Vacancy-mediated vanadium diffusion on the Cu sublattice in Cu (space group No. 225) (path: the lowest for long-range travel) was studied in r²SCAN, where its migration energy barrier equals 0.71 eV.
Within r²SCAN, Mn_i migration in HfN (space group No. 225) (remark: not checked against measurements) is found to have a barrier to long-range 3D migration of 0.58 eV and a formation energy of the highest transition state for Mn migration, referenced to bulk Mn of 8.42 eV.
V_La-mediated Y_La diffusion in hexagonal La2O3 (space group No. 164) (path: the lowest for long-range travel within one plane, charge -3) was studied in GGA-PBEsol (remark: an unconfirmed saddle; not checked against measurements), where its migration energy barrier equals 1.96 eV.
Within r²SCAN, Mn_i migration in monoclinic HfO2 (path: the lowest for long-range travel within one plane, charge +3) (remark: not checked against measurements) is found to have a migration energy barrier of 3.00 eV.